Calculations on the recoil ejection of TiCl from the surface of TiN (100) (bare starting surface, added chlorine coverage 2.8 nm⁻²) (single trajectory, recoil energy 8.573 eV, whole TiCl group kicked along the outward surface normal, 5 Ti–N bonds to the surface, group's Ti atom 2.31 Å below the topmost atom, 0.71 nm² cell, 0 K) with r2SCAN molecular dynamics yield a normal component of the TiCl kinetic energy after 13.32 fs of 7.55 eV, a normal component of the TiCl kinetic energy after 24.46 fs of 5.92 eV, a normal component of the TiCl kinetic energy after 39.51 fs of 3.82 eV, a normal component of the TiCl kinetic energy after 59.11 fs of 2.16 eV, a normal component of the TiCl kinetic energy after 84.37 fs of 1.26 eV and a normal component of the TiCl kinetic energy after 118.05 fs of 0.70 eV.